At the PBE level, ordered PbS0.8Se0.2 (C2/m, monoclinic) (remark: without LO-TO splitting) shows an ω_max(Γ) of 208 cm^-1. At the SevenNet-0 (machine-learned potential) level, W2MoSi6 (Fmmm, orthorhombic) (remark: without LO-TO splitting) shows an ω_max(Γ) of 352 cm^-1. According to MACE-MPA-0 (machine-learned potential), IrNiSi2 (Pmm2, orthorhombic) (remark: without LO-TO splitting) has an ω_max(Γ) of 341 cm^-1. According to SevenNet-l3i5 (machine-learned potential), Sr2HfSnO6 (I4/m, tetragonal) (remark: without LO-TO splitting) has an ω_max(Γ) of 775 cm^-1.